Simulation summary

With HSE06, we obtain for In on Si's site next to Pt on Si's site in diamond cubic Si (Fd-3m) (net spin 1 μB at charge 0 and 0 μB at charge -1) (remark: such values missed their lab check) a free-to-bound emission linewidth at 0 K (electron capture in charge state 0) of 0.11 eV and a PL FWHM (0 K, hole capture, initial charge -1) of 0.09 eV.